Task: estimate the DFT (r2SCAN) result for the Ge_In defect in ordered In₀.₂₅Al₀.₇₅As [P4̄3m] (an ordered alloy) (remark: this charge state isn't settled).
Answer: dNN(Ge–As) at q = 0 2.54 angstrom and displacement of Ge from the lattice site in charge state 0 0.00 angstrom